{"compound": "SiI(CH₃)₃(ads) → Si(CH₃)₃(ads) + I(ads) on the Mo(110) surface", "method": "optB88-vdW//rev-vdW-DF2", "remark": "not checked against measurements", "reaction energy (each species adsorbed separately) [eV]": -1.68}
{"compound": "clean ruthenium (0001) surface", "system": "reaction HfCl4 → HfCl3* + Cl* at a full inhibitor layer of butanoic acid (bound by nPrCOOH → C4H7O2* + ½ H2; 6.3 per nm²), less one molecule per cell,, supercell area of 1.57 nm²", "method": "optB88-vdW//r2SCAN+rVV10", "remark": "not checked against measurements; includes a rearrangement of the surface; the inhibitors move aside, over an unknown barrier", "reaction energy (from the separated reactants to the adsorbed products) [eV]": -1.56}